First-principles data

compound, symmetry, functional, remark, energy of formation [eV per atom], experiment
Re3TiS4Te4, "R3m, rhombohedral", MS0, doubtful: it includes the strain energy of another functional's geometry, -0.5, -
Hf2SnSe6, R-3, rev-vdW-DF2, -, -1.0, -
MgHf2Pt4Zn, "R-3m, rhombohedral", PET-OMat-S (machine-learned potential), -, -0.9, -
CsGeH, "P2_1/m, monoclinic", PET-MAD-S 1.6 (machine-learned potential), -, -0.2, -
In5Al3N4As4, "R3m, rhombohedral", GGA-PBEsol, -, -0.1, -
KNaBeGeBr6, "R3, rhombohedral", HSE, -, -1.3, -
SrGeP2O8, C2/m, GGA-PBEsol, -, -2.5, -
CrRhPd6, "P4/mmm, tetragonal", MACE-MPA-0 (machine-learned potential), -, 0.0, -
V5Cr4, "I4/mmm, tetragonal", SCAN, doubtful: it includes the strain energy of another functional's geometry, -0.1, -
AgAu3In4O8, "Imm2, orthorhombic", MACE-MPA-0 (machine-learned potential), -, -1.1, -
TaTiNb5Pd, "Immm, orthorhombic", GGA-PBEsol, -, -0.1, -
Ag6Si, "R-3m, rhombohedral", HSE, -, 0.1, -
TiNbRu2Co2, Imm2, HSE, doubtful: it includes the strain energy of another functional's geometry, 0.1, -
Li2Lu2Pd2SnSi, R3m, PET-OMat-S (machine-learned potential), -, -0.7, -
Ga4Al2N5Sb, "Cm, monoclinic", PET-OMAD-S (machine-learned potential), doubtful: it relaxed to a cell whose proportions differ from the given one's by over 8%, -0.4, -
WTa2Co, "R-3m, rhombohedral", PET-OMat-S (machine-learned potential), -, 0.3, -
Sr2CaI6, "C2/m, monoclinic", rev-vdW-DF2, -, -2.0, -
BaCa2Ag3O6, "C2/m, monoclinic", rSCAN, doubtful: it includes the strain energy of another functional's geometry, -1.7, -
LaCoAs2, P4/nmm, HSE, doubtful: it includes the strain energy of another functional's geometry, -0.9, -
NbOBr2I, "C2, monoclinic", rev-vdW-DF2, -, -1.6, -
β-PbO2, -, r²SCAN, -, -1.0, "formation enthalpy = -276.6 kJ/mol (tetragonal, 293 K)"
AcFeO6I, "P312, trigonal", r²SCAN, -, -1.8, -
Ba3CaHf2Se8, "P-3m1, trigonal", SevenNet-l3i5 (machine-learned potential), -, -1.6, -
Ag3CuIn2, "Amm2, orthorhombic", LDA, doubtful: it includes the strain energy of another functional's geometry, 0.0, -
Cu2CdSnS2Se2, "C2, monoclinic", PET-MAD-S 1.6 (machine-learned potential), -, -0.5, -
MgPb2Hg2Te5, "Imm2, orthorhombic", PET-OMat-S (machine-learned potential), -, -0.3, -
TlUF6, "R-3, rhombohedral", GGA-PBEsol, -, -3.1, -
Ti3TaCo4Al4, "Pmm2, orthorhombic", MACE-MPA-0 (machine-learned potential), doubtful: it relaxed to a cell whose proportions differ from the given one's by over 8%, -0.3, -
Co4Rh, "I4/m, tetragonal", LAK, doubtful: it includes the strain energy of another functional's geometry, -0.1, -
FeNi5, "P-62m, hexagonal", PET-OMat-S (machine-learned potential), -, 0.0, -
PtCo8, I4/mmm, GGA-PBEsol, -, 0.0, -
Hf2Nb7C6, "P1, triclinic", PET-OMAD-S (machine-learned potential), -, -0.7, -